Calculated properties

Within DFT-LDA, a sheet of GaTeSiAs (two layers, turned 180°, Te over Si) (remark: doubtful) is found to have an electron affinity (EA) of 4.62 eV.
A free-standing 2D crystal of BSe was studied in HSE06+D3, where its electron affinity (EA) equals 2.65 eV.
A free-standing 2D crystal of GaAlSeS (bilayer, 0° twist, Se atop Se) was studied in PBEsol+D3(BJ) (remark: doubtful), where its electron affinity (EA) equals 3.71 eV.
Within v2-sregTM, a free-standing 2D crystal of Te2As2S (bilayer, 180° twist, Te on top of S) is found to have an electron affinity (EA) of 3.96 eV.
A free-standing 2D crystal of MgSnSi2O6 (parallel bilayer, Sn-on-Mg stacking) was studied in rev-vdW-DF2 (remark: doubtful), where its electron affinity (EA) equals 1.58 eV.
Within DFT-LDA, a free-standing 2D crystal of Sb2S2Te (parallel bilayer, S-on-Te stacking) is found to have an electron affinity (EA) of 5.11 eV.
A free-standing 2D crystal of lead bismuth sulfide (Pb2Bi2S5) (parallel bilayer, S-on-Bi stacking) was studied in sX-LDA (remark: doubtful: the run may have ended in a false, metastable or unconverged electronic or spin state), where its electron affinity (EA) equals 5.51 eV.
Within DFT-LDA, a free-standing 2D crystal of PbAt2 is found to have an electron affinity (EA) of 4.17 eV.
A sheet of SiS2 (two layers, turned 180°, S over S) was studied in r2SCAN+D3(BJ), where its electron affinity (EA) equals 5.04 eV.
A sheet of Po2Bi2S (two layers, parallel, Po over S) was studied in r2SCAN+D4, where its electron affinity (EA) equals 4.35 eV.
Within TASK, a free-standing 2D crystal of VSe2H is found to have an electron affinity (EA) of 4.06 eV.
A sheet of NbS2H (two layers, turned 180°, S over Nb) was studied in rev-vdW-DF2, where its electron affinity (EA) equals 4.60 eV.